First-principles data

Q: What does PBE give for the cadmium mercury sulfide CdHg2S3 (P3m1, No. 156)?
A: The lattice parameter a is 4.231 angstrom and the unit cell dimension c is 10.35 angstrom.

Task: estimate the PBEsol result for the lead cadmium sulfide PbCdS2 (R-3m, No. 166).
Answer: lattice parameter a 4.000 angstrom and unit cell dimension c 19.54 angstrom

Task: estimate the PBE result for MoSi2-type FeAl2 (I4/mmm, No. 139) (remark: doubtful: so small a gap may close between the k-points).
Answer: theoretical energy gap 0.02 eV

Q: What does PBEsol give for intermetallic RuCoNi(11-20) (P3m1, No. 156) (6.4 Å slab)?
A: The vacuum work function is 4.60 eV.

Task: estimate the PET-MAD-S 1.6+D3(BJ) (machine-learned potential) result for Janus SnSSe (P3m1).
Answer: average volume per atom 24.4 Å^3/atom

Task: estimate the r²SCAN result for Hf substituting for Nb in Zr2TaNbN4 (Pmm2) (1 in 4).
Answer: lattice parameter a 3.077 angstrom, b 5.521 angstrom, unit cell dimension c 5.349 angstrom, avg. dopant–NN distance (6 neighbors) 2.235 angstrom and relative change in volume per atom 0.521 %

Task: estimate the WC result for CsCl-type cobalt monosilicide (remark: doubtful).
Answer: average v_F 2.438 10⁵ m/s

Q: What does HSE06 give for a neutral silicon antisite on the germanium site (site 1 of 5) in Ge5 N8 Si1 (Pm, No. 6) (42-atom supercell)?
A: The theoretical largest gap near E_F is 3.859 eV and the theoretical gap between the highest occupied and lowest unoccupied levels is 3.859 eV.